Computed values

Formula & Symmetry & Method & Atomic volume [Å³/atom] \\
\hline
SrLiIn4Pd2 & Immm & PBEsol & 21.6 \\